Simulation summary

formula  symmetry  case  theory  remark  result
hexagonal molybdenum disulfide  P6_3/mmc, hexagonal  2H, uniaxial tensile stress along [0001]  r2SCAN+rVV10  -  gap between the layers (at 10% tensile strain) 3.714 Å; gap between the layers (at 11.3% tensile strain) 3.795 Å; gap between the layers (at 11.9% tensile strain) 3.832 Å; gap between the layers (at 12.5% tensile strain) 3.869 Å; gap between the layers (at 13.1% tensile strain) 3.908 Å; gap between the layers (at 13.8% tensile strain) 3.947 Å
hexagonal tungsten disulfide  P6_3/mmc, hexagonal  2H, uniaxial tensile stress along [0001]  r2SCAN+rVV10  -  gap between the layers (at 10% tensile strain) 3.731 Å; gap between the layers (at 12.5% tensile strain) 3.888 Å
rhombohedral antimony telluride  R-3m, rhombohedral  tetradymite structure, tensile strain along [2-1-10], remaining stress components zero  r2SCAN+rVV10  past the first instability in r2SCAN+rVV10  gap between the layers (at 20% tensile strain) 2.404 Å; gap between the layers (at 22.5% tensile strain) 2.364 Å; gap between the layers (at 24.2% tensile strain) 2.337 Å; gap between the layers (at 25% tensile strain) 2.327 Å; gap between the layers (at 25.6% tensile strain) 2.315 Å; gap between the layers (at 26.2% tensile strain) 2.303 Å